Computed values

clean Mo(110), surface Mo atom (bonded to 10 Mo, and to C and S of the adsorbate; 0.2 Å above the adsorbate-free surface's top heavy atom) beside reacted thiophene (rearranged), θ = 0.89 nm⁻² / r2SCAN ΔSCF on r2SCAN+rVV10 geometries (remark: its lab check passed, but had no case like this; other products may be lower) / Mo 3d5/2 binding energy (referenced to the Fermi level, calibrated to one measured line) 227.79 eV / Mo 3d5/2 CLS relative to the substrate component -0.11 eV / Mo 3d5/2 core-level shift excluding final-state screening, relative to the same line of the substrate -0.01 eV / final-state (screening) contribution to the Mo 3d5/2 binding energy shift from the substrate line -0.10 eV